Computed values

At the r2SCAN ΔSCF on r2SCAN+rVV10 geometries level, a surface N atom (bonded to 3 H and Al; donating an H bond to F, donating 3 H bonds to N; level with the adsorbate-free surface's top heavy atom) beside reacted XeF2 (split into Xe (with no bond to the surface), F (with no bond to the surface) and F (on Al)) on AlN(0001), with NH2 on three in four of the top Al atoms and NH3 on the rest (coverage 1.00 per nm²) (remark: its lab check passed, but had no case like this; the slab has an unscreened polarization field; other products may be lower) shows a final-state (screening) part of the N 1s shift (relative to the substrate's own line) of 1.16 eV.